Simulation summary

CsSO3F (P21/c), (001) surface, ending in OF over 2 O, from the bulk band edges
functional: hybrid DFT (HSE06)
electron affinity: 0.66 eV

ZrP2S8 (0 0 1) surface (#118), S-terminated, with a half layer of S, P and S beneath, from the bulk band edges
functional: hybrid DFT (HSE06)
electron affinity: 4.42 eV

Ge4Te3Se (P2/c), (10-1) surface, ending in Ge4Te3Se over Ge4Te3Se, from the bulk band edges
functional: r2SCAN+rVV10
electron affinity: 3.84 eV

iron trialuminide (FeAl3) (#136), (1 1 1) face, terminated by 2 Al, with Fe beneath, from the bulk band edges
functional: DFT (r2SCAN)
electron affinity: 4.22 eV

barium phosphide (Ba3P2) (#206), (3 3 2) face, terminated by 2 Ba (out of Ba5P2), with Ba, a half layer of P, Ba, 2 P and Ba beneath, from the bulk band edges
functional: r2SCAN+rVV10
electron affinity: 1.55 eV

AgAlTeSe (1 1 0) surface (#9), Ag-terminated, with Te beneath, from the bulk band edges
functional: r2SCAN+rVV10
electron affinity: 3.79 eV

CdSiN2 (Pna21), (110) surface, ending in CdN over Cd, from the bulk band edges
functional: DFT (r2SCAN)
electron affinity: 3.03 eV

SrZnAsF (1 0 2) surface (#129), ZnF-terminated, with As beneath, from the bulk band edges
functional: DFT (r2SCAN)
electron affinity: 2.65 eV

ordered Sn0.5Ge0.5Te (10-11) surface (#166), terminated by a half layer of Sn, with Te beneath, from the bulk band edges
functional: r2SCAN+rVV10
electron affinity: 4.00 eV

MoN2 (P63/mmc), (10-10) surface, ending in Mo over 4 N, from the bulk band edges
functional: DFT (r2SCAN)
electron affinity: 3.02 eV

Ba3CaRuO6 (10-11) surface (#167), O-terminated, with BaCa beneath, from the bulk band edges
functional: DFT (r2SCAN)
electron affinity: 1.48 eV

V9Te8 (P1), (100) surface, ending in 2 Te over V, from the bulk band edges
functional: hybrid DFT (HSE06)
electron affinity: 4.90 eV

As2TeSe2 (C2/m), (201) surface, ending in Se over Se and AsTe, from the bulk band edges
functional: hybrid DFT (HSE06)
electron affinity: 4.37 eV

barium thiosilicate (Ba2SiS4) (#62), (0 0 1) face, Ba-terminated, with 2 S, BaS2, Si, Si and BaS beneath, from the bulk band edges
functional: r2SCAN+rVV10
electron affinity: 1.26 eV

SrCa5O6 (C2/m), (111) surface, ending in Ca2O2 over Ca2O2, from the bulk band edges
functional: DFT (r2SCAN)
electron affinity: 0.39 eV

ordered Mg0.25Cd0.75Te (0 1 0) surface (#38), Cd2Te2-terminated, with MgCdTe2 beneath, from the bulk band edges
functional: r2SCAN+rVV10
electron affinity: 4.17 eV